Calculated properties

r2SCAN meta-GGA gives N replacing O (N_O) in tetragonal GeO₂ (μ_tot(q = +5) = 0 μB, μ_tot(q = +4) = 1 μB, q = +5 in a metastable atomic configuration) (remark: it has rearranged away from the named sites; the same atoms are lower as another defect; an unsure charge correction; one charge would lose its carrier to a band; this method missed its lab check) a transition level ε(4+/5+) measured from the VBM of -0.90 eV and a transition level ε(4+/5+) measured down from the CBM of 3.40 eV.
DD-PBE0 on r2SCAN geometries gives an excess Fe atom in non-crystalline Al₂O₃ (averaged over the lowest-energy site in each cell) (remark: not checked against measurements; a learned potential made the glass) a transition level ε(2+/3+) measured from the VBM of 2.23 eV, a transition level ε(+/2+) measured from the VBM of 5.58 eV and a transition level ε(−/+) measured from the VBM of 5.78 eV.
DD-RSH-CAM gives interstitial Zn in InAl3As4 (P-43m) (an ordered alloy) (remark: a lower state may be missing; this method missed its lab check) a transition level ε(0/2+) measured from the VBM of 1.46 eV and a transition level ε(0/2+) measured down from the CBM of 0.80 eV.
G0W0@r2SCAN + r2SCAN relaxation energies predicts that S replacing O (S_O) in orthorhombic PbZrO₃ (4f site, 2-fold Zr coordination, mean distance 2.05 Å) (remark: an unsure finite-size correction; a lower state may be missing; the host's gap is unsure; not converged with the cell's size; not checked against measurements) has a transition level ε(0/6+) measured from the VBM of 1.06 eV.
HSE06 hybrid DFT predicts that P on O's site in rutile SnO2 (P42/mnm) (net spin 0 μB at charge +7 and 1 μB at charge +6, in a metastable form at charge +6) (remark: it has rearranged away from the named sites; one charge is never the lowest (negative U); an unsure charge correction) has a transition level ε(6+/7+) measured from the VBM of 1.37 eV and a transition level ε(6+/7+) measured down from the CBM of 1.49 eV.
HSE06 hybrid DFT predicts that an adatom of Se on free-standing monolayer 1T-ZrSe2 (remark: one charge is never the lowest in HSE06 (negative U); such values missed their lab check) has a transition level ε(−/0) measured from the VBM of 1.29 eV, a transition level ε(−/0) measured down from the CBM of -0.08 eV, a transition level ε(2−/−) measured from the VBM of 1.17 eV and a transition level ε(2−/−) measured down from the CBM of 0.04 eV.
G0W0@r2SCAN + r2SCAN relaxation energies predicts that interstitial Ni in HfSiO4 (I41/amd) (remark: a lower state may be missing; less sure for a partly filled d or f shell; an unsure finite-size correction; the carriers may be the host's own; a charge may not be stable; the host's gap may be too narrow; not converged with the cell's size; not checked against measurements) has a transition level ε(4−/2−) measured from the VBM of 7.44 eV.
DD-RSH-CAM + a hydrogenic model with r2SCAN's band mass gives Ga replacing Mg (Ga_Mg) in orthorhombic MgZnO₂ (Pmc2₁) (ordered phase of the alloy) (remark: the host's gap may be too wide; this method missed its lab check) a transition level ε(0/+) measured from the VBM of 5.65 eV and a transition level ε(0/+) measured down from the CBM of 0.08 eV.